## L11 CuNi
PW91 results
mean Fermi velocity: 3.555 10⁵ m/s
largest spin moment on one atom: 0.000 μB

## NZr (Fm-3m, No. 225), fixed NbN cell
SCAN results
remark: doubtful
mean Fermi velocity: 11.40 10⁵ m/s

## Cu$_{2}$PdSn (P-6m2, No. 187)
GGA-PBE results
remark: doubtful
mean Fermi velocity: 6.770 10⁵ m/s

## NbN (Fm-3m)
GGA-PBEsol results
remark: doubtful
mean Fermi velocity: 8.578 10⁵ m/s

## L12 FeNi$_{3}$
GGA-PBEsol results
remark: doubtful
mean Fermi velocity: 2.883 10⁵ m/s

## AgAlFeNi (F-43m, No. 216)
GGA-PBEsol results
mean Fermi velocity: 3.512 10⁵ m/s
largest spin moment on one atom: 2.764 μB

## In$_{2}$NSb (R3m, No. 160)
LDA results
remark: doubtful
mean Fermi velocity: 5.188 10⁵ m/s

## L11 CuPt (R-3m, No. 166), under biaxial strain of +1% in the (0001) plane, other dimensions fixed
GGA-PBE results
mean Fermi velocity: 7.008 10⁵ m/s
energy relative to the unstrained cell: 3.916 meV/atom
mean in-plane stress, positive in tension: 4.424 GPa